compound	space group	experiment	theory	result
Hg$_2$SnS$_4$	I$\bar{4}$	-	r2SCAN+rVV10	density 6.14 g/cm^3; energy relative to the most stable decomposition products 52 meV per atom; E$_{coh}$ per atom 2.77 eV atom⁻¹
PbO	P$\bar{4}$3m	PbO (red, P4/nmm): cohesive energy 3.4214 eV per atom (0 K); PbO (red, tetragonal (litharge), P4/nmm): density 9.34 g/cm³ (303 K)	r²SCAN	density 8.48 g/cm^3; E$_{coh}$ per atom 4.00 eV atom⁻¹
Tl2Hf7N6	P-3m1	-	r²SCAN	density 13.66 g/cm^3; E$_{coh}$ per atom 6.64 eV atom⁻¹; N(E$_F$) 0.19 per eV per atom
LiAg2VO4	I-42m	-	r²SCAN	density 5.33 g/cm^3; energy relative to the most stable decomposition products 30 meV per atom; E$_{coh}$ per atom 4.58 eV atom⁻¹
VRe$_4$C$_3$	P$\bar{6}$m2	-	r²SCAN	density 15.79 g/cm^3; energy relative to the most stable decomposition products 65 meV per atom; E$_{coh}$ per atom 7.36 eV atom⁻¹; N(E$_F$) 0.36 per eV per atom
PtIn$_2$Te$_2$Se$_2$	P$\bar{3}$m1	-	r2SCAN+rVV10	density 6.98 g/cm^3; energy relative to the most stable decomposition products 24 meV per atom; E$_{coh}$ per atom 3.63 eV atom⁻¹
Mg$_4$Sn$_2$Te$_3$I$_6$	P$\bar{3}$m1	-	r2SCAN+rVV10	density 4.97 g/cm^3; energy relative to the most stable decomposition products 29 meV per atom; E$_{coh}$ per atom 2.95 eV atom⁻¹
CuCrHfS$_4$	Imma	-	r²SCAN	density 5.37 g/cm^3; energy relative to the most stable decomposition products -24 meV per atom; E$_{coh}$ per atom 4.91 eV atom⁻¹